Simulation summary

crystal; case; theory; remark; result
splitting of chemisorbed HCl into chlorine and hydrogen adatoms on Mo(110) pre-covered by chlorine at 8.9 atoms/nm²; 1.12 nm² surface supercell; optB88-vdW//rev-vdW-DF2; "not checked against measurements; the layer rearranges into a higher form than its reference, and a lower one may exist"; ΔEr (each adsorbed species calculated separately) -0.49 eV
ligand dissociation Ir(CF₃C(O)CC(CF₃)O)(CO)₂* → Ir(CO)₂* + CF₃C(O)CC(CF₃)O* on the (211) facet of Ir; -; RPBE//rev-vdW-DF2; this method puts whole depositions too far uphill; ΔEr (each adsorbed species calculated separately) -1.42 eV
amorphous Si2N2O; reaction Si-N + H2O → Si-OH + H-N of one molecule with one Si-N bond, at one 1.87 Å bond picked for a low product, with the attacked Si bonded to 1 O and 3 N, and the leaving N to 3 Si at angles of 89° and 153° to the bond; r²SCAN on r²SCAN+rVV10 geometries; "the same calculation in r2SCAN+rVV10 missed its lab check on reaction energies; a learned potential made the glass"; reaction energy relative to the gas-phase molecule and the pristine glass (negative = exothermic) -1.75 eV
Ge(100)-(2×1) surface with every surface dimer terminated by one Cl per atom; "etch step (*Ge)GeCl3 + *Ge-Cl → *Ge-*Ge + GeCl4(g), where the two that stay were already bonded before the step (GeCl4 leaving, with a neighbour's Cl; once the site has reacted with 2 HCl), surface unit cell of 1.28 nm²"; HSE06-D3(BJ)//r²SCAN+rVV10 with a ωB97M-V cluster correction; "not checked against measurements; includes the strain of a crowded layer"; energy change of the surface reaction up to the adsorbed products, without desorption 0.82 eV
surface reaction CCHC_ads → CHC_ads + C_ads over Ru(0001); -; rev-vdW-DF2; not checked against measurements; ΔEr (each adsorbed species calculated separately) -0.33 eV
the reaction CCC* → C2* + C* on Co/Si-terminated CoSi(100); -; r²SCAN+rVV10//rev-vdW-DF2; "not checked against measurements; the surface itself rearranges; the slab's lower magnetic state isn't used"; ΔEr (each adsorbed species calculated separately) 0.68 eV
a-SiO₂ (4.1 OH/nm²); reaction O-H* + AlCl3 → O-AlCl2* + HCl, 1.45 nm² surface unit cell; rev-vdW-DF2//r²SCAN+rVV10; "not checked against measurements; one patch of a glass that a learned potential made; the slab has a lower form"; "reaction energy with the products still adsorbed, referenced to the separated reactants -0.99 eV; ΔE, separated reactants → separated products -0.70 eV; E_des of the gaseous product 0.29 eV"
amorphous SiOₓ with x = 1.75 (modelled as Si40O70); reaction Si-Si + HF → Si-F + H-Si of one molecule with one Si-Si bond, at one 2.32 Å bond picked as typical, with the attacked Si bonded to 3 O and 1 Si, and the leaving Si to 3 O and 1 Si at angles of 104°, 114° and 115° to the bond; r²SCAN+rVV10; "this method missed its lab check on reaction energies; the glass is a bond-switching model"; reaction energy relative to the gas-phase molecule and the pristine glass (negative = exothermic) -0.95 eV
reaction Zn(C2H5)(dmap)* → Zn(dmap)* + C2H5* on Cu(111); dmap: 1-dimethylamino-2-propoxide; r²SCAN+rVV10//rev-vdW-DF2; this method puts whole depositions too far uphill; ΔEr (each adsorbed species calculated separately) -0.05 eV
clean 2×1-reconstructed Si(001) surface containing rebonded SB steps; "reaction C2H4(g) → C2H4* (addition to dangling bonds; one C atom bonds to each site) at two neighbouring rebonded atoms at a step's foot (bare Si and bare Si), surface cell area 4.73 nm²"; RPBE//r²SCAN+rVV10; "not checked against measurements; a structure isn't fully relaxed; its electronic state is in doubt; the steps were kept buckled, though a level form with spins is lower in some methods"; reaction energy from separated reactants to product -1.79 eV
bond scission of adsorbed Ru(CO)₃ that gives Ru(CO)₂* and CO* on the Al-terminated (100) surface of RuAl; -; r²SCAN+rVV10//rev-vdW-DF2; this method puts whole depositions too far uphill; ΔEr (each adsorbed species calculated separately) 1.18 eV
the reaction CHCHCHCHCCHC* → CCHCHCHCCHC* + H* on Rh(111); -; r²SCAN+rVV10//rev-vdW-DF2; "not checked against measurements; the slab's lower magnetic state isn't used"; ΔEr (each adsorbed species calculated separately) -0.29 eV
reaction Ti(N(CH3)2)* → Ti(CH3NCH2)* + H* on Al-terminated γ-TiAl(110); -; r²SCAN+rVV10//rev-vdW-DF2; "this method puts whole depositions too far uphill; the energy of spin polarization is rev-vdW-DF2's; the slab's lower magnetic state isn't used"; ΔEr (each adsorbed species calculated separately) -0.40 eV
AlF₃/α-AlF₃(01-12) with one AlF₃ unit added; "ligand transfer F* + SiCl4 → Cl* + SiFCl3, which hands Cl to the added Al atom (originally bonded to 5 F; already with 2 Cl in place of as many F), surface unit cell of 1.92 nm²"; rev-vdW-DF2//r²SCAN+rVV10; "not checked against measurements; a state may be metastable"; E_rxn for the most stable form of the surface found, isolated reactants to isolated products -0.08 eV
a-HfO₂ (6.7 OH/nm²); "reaction O-H* + Hf(NMe2)4 → O-Hf(NMe2)3* + HNMe2 (Hf(NMe2)4 = tetrakis(dimethylamido)hafnium) at a full inhibitor layer of hexamethyldisilazane (bound by SiMe3(NHSiMe3) + H* → SiC3H9* + SiC3H11N; 2.5 per nm²), 1.19 nm² surface unit cell"; HSE06-D3(BJ)//r²SCAN+rVV10; "not checked against measurements; a surface atom is drawn up, over an unknown barrier; one patch of a glass that a learned potential made"; "reaction energy with the products still adsorbed, referenced to the separated reactants -0.60 eV; ΔE, separated reactants → separated products -0.22 eV"
reaction Ta(Cp)* + H* → Ta* + CpH* on Al-terminated Al3Ta(110); -; rev-vdW-DF2; this method puts whole depositions too far uphill; ΔEr (each adsorbed species calculated separately) 2.21 eV